First-principles data

FeAu2Cu in P4/mmm by r²SCAN → density of electronic states g(E) within roughly 0.2 eV on either side of the Fermi level 0.507 states/eV per atom, mean magnitude of the group velocity on the Fermi surface 6.177 10⁵ m/s, spin polarization ratio near the Fermi energy -46.71 %, maximum spin magnetic moment on a single atom 3.267 μB
SrHg2As2 in R-3m, on the lattice of SrSn2As2 by GGA-PBEsol → density of electronic states g(E) within roughly 0.2 eV on either side of the Fermi level 0.159 states/eV per atom
diyttrium carbide electride, +4.5% shear strain between [11-20] and [1-100] by LDA → density of electronic states g(E) within roughly 0.2 eV on either side of the Fermi level 0.937 states/eV per atom, mean magnitude of the group velocity on the Fermi surface 2.241 10⁵ m/s
In₂NAs in P3m1, #156, +3% biaxial strain in the (10-10) plane, other dimensions held by HSE → density of electronic states g(E) within roughly 0.2 eV on either side of the Fermi level 0.134 states/eV per atom